First-principles data

DFT-HSE06 predicts that ZnBeGeSiN4 (Pmc21) has a computed energy gap of 4.26 eV.

DFT-r2SCAN gives orthorhombic Sc5Si6 (No. 65) a surface energy of the most stable facet and termination of 1.02 J/m2 and a Si fraction of the lowest-energy surface in top view of 51 %.

DFT-r2SCAN gives orthorhombic Y3GaS2(0 0 1) surface (No. 71) a non-dissociative NH3 adsorption energy with the r2SCAN functional of -0.97 eV.

DFT-r2SCAN predicts that trigonal Ca5Ta4O15 (No. 150) has a bulk modulus K of 158 GPa.

RPBE gives the (10-10) surface of KW3Te3 (P63/m) (remark: on (10−10), next to Te and W) a dissociative chemisorption energy of H2 with fragments on neighbouring sites at the RPBE level of 1.97 eV.

DFT-r2SCAN predicts that tetragonal Cs2CuPdCl5(1 0 1) surface (No. 123) has an ionisation energy of 4.62 eV.

DFT-r2SCAN gives Cd3(CO3)(SeO3)(OH)2 (Pnma) a total magnetic moment per atom of 0.00 μB/atom.

r2SCAN+rVV10 predicts that tetragonal Be2GeTe4 (No. 82) has a G-modulus of 30 GPa and a Young's modulus E of 74 GPa.

DFT-HSE06 gives rhombohedral zinc orthostannate (Zn2SnO4) (No. 148) a computed energy gap of 2.87 eV.

r2SCAN+U gives monoclinic Cs3Mo2O8 (No. 12) a cell volume per atom of 21.7 A^3/atom.

DFT-PBEsol predicts that rhombohedral MgTiN2 (No. 166) has a cell volume per atom of 9.7 A^3/atom.

DFT-r2SCAN predicts that Cu at infinite dilution in orthorhombic Ta5B6 (No. 65) has an enthalpy of solution of Cu of 1.47 eV, an enthalpy of dissolution per Cu atom at saturation of 1.47 eV, a change in crystal volume on incorporating a single copper impurity of 7.5 Å³ and a solution enthalpy difference (at saturation minus from the element) of 0.00 eV.

DFT-HSE06 gives trigonal lithium hexafluorostannate (Li2SnF6) (No. 162) a computed energy gap of 7.72 eV.

DFT-r2SCAN gives trigonal Hg2Zr8N7 (No. 164) a total magnetic moment per atom of 0.00 μB/atom.

a search for hops corrected in HSE06 (with a learned potential, which alone relaxed some or all structures) predicts that cavoite (CaV3O7) has a HSE06 migration barrier of interstitial Cu along the lowest-energy path of 0.48 eV.

DFT-r2SCAN predicts that ScBO3 (C2/c) has a G-modulus of 111 GPa and a Young's modulus E of 280 GPa.

DFT-r2SCAN gives TiW2Au (P4/nmm) a heat of formation of -0.24 eV atom⁻¹.

DFT-r2SCAN predicts that cubic BaIr4Sb12 (No. 204) has a computed energy gap of 0.00 eV.

r2SCAN+rVV10 gives cubic RbScAl4CSe6 (No. 216) a heat of formation of -1.17 eV atom⁻¹.

DFT-r2SCAN gives trigonal KCo26Ni (No. 147) a computed energy gap of 0.00 eV.

DFT-r2SCAN predicts that orthorhombic HfTa2C2 (No. 71) has a cell volume per atom of 13.7 A^3/atom.

DFT-r2SCAN gives D022 titanium trialuminide (No. 139) a Wulff shape elongation of 1.06, a Wulff shape flatness of 1, an average surface energy γ_avg of the Wulff particle of 1.71 J/m2, a formation energy of a 5 nm nanoparticle of -0.214 eV atom⁻¹ and a sphericity of the Wulff shape of 0.92.

DFT-r2SCAN predicts that cubic Nb4Co3NiSn4(2 1 0) surface (No. 215) (ISPIN = 1) has a workfunction of 4.33 eV.

r2SCAN+rVV10 predicts that Al5As3S3 (P3m1) has a total magnetic moment per atom of 0.00 μB/atom.

DFT-r2SCAN predicts that Zr3Pb2N2 (R-3m) has a heat of formation of -1.12 eV atom⁻¹.

r2SCAN+rVV10, under hydrostatic pressure gives ZnBeS2 (I-42d) a hydrostatic bulk modulus of 90 GPa.

DFT-HSE06 predicts that orthorhombic CsCuHfSe3 (No. 63) has a cell volume per atom of 27.0 A^3/atom.

r2SCAN+rVV10 predicts that the (3 1 1) surface plane of cubic polonium dioxide (PoO2) (No. 225) (remark: perhaps lowered by a distortion) has a specific surface energy of 0.81 J/m2.

DFT-HSE06 gives GdBi7MnGe7Te20 (Cm) a computed minimum vertical gap between the valence and conduction bands of 1.01 eV.

r2SCAN+rVV10 gives HgTa2S4 (P2/c) (remark: the magnetic order is undecided) a maximum local magnetic moment of 0.16 μB, a volume magnetization μ_0M of 0.06 T, an absolute DOS spin polarization at E_F of 43 % and a FM stabilisation energy against the most favourable competing order of 1 meV per magnetic atom.

DFT-r2SCAN predicts that orthorhombic Ti3Pt7Cu4 (No. 65) has a mass density of 14.83 g cm⁻³, an energy relative to the most stable decomposition products of 94 meV per atom, a crystal binding energy relative to isolated atoms of 5.60 eV atom⁻¹ and a Fermi-level density of states of 0.32 per eV per atom.

DFT-r2SCAN predicts that cubic Hf3WN6 (No. 206) has a G-modulus of 131 GPa and a Young's modulus E of 334 GPa.